DFT results

Task: estimate the r²SCAN result for tetragonal Hf2ZrRu (P4/mmm).
Answer: resistivity × MFP, worst axis 15.2 ×10⁻¹⁶ Ω m²

Task: estimate the r²SCAN result for tetragonal Ga8Al (I4/mmm).
Answer: resistivity × MFP, worst axis 6.40 ×10⁻¹⁶ Ω m²

Task: estimate the r²SCAN result for rhombohedral Ni3AuP8 (R-3).
Answer: resistivity × MFP, worst axis 23.2 ×10⁻¹⁶ Ω m²

Q: What does r²SCAN give for orthorhombic PdCu2Zn8 (Imm2)?
A: The resistivity × MFP, worst axis is 15.6 ×10⁻¹⁶ Ω m².

Q: What does r²SCAN give for monoclinic Mn2Pt4Zn3 (C2/m)?
A: The resistivity × MFP, worst axis is 34.0 ×10⁻¹⁶ Ω m².

Q: What does r²SCAN give for NbPdAl (Cmcm)?
A: The resistivity × MFP, worst axis is 17.2 ×10⁻¹⁶ Ω m².

Task: estimate the r²SCAN result for Sc2PdSn (P21/m).
Answer: resistivity × MFP, worst axis 62.0 ×10⁻¹⁶ Ω m²

Task: estimate the r2SCAN+rVV10 result for tetragonal LaCu2Sb2O4Te2 (I4/mmm).
Answer: resistivity × MFP, worst axis 344 ×10⁻¹⁶ Ω m²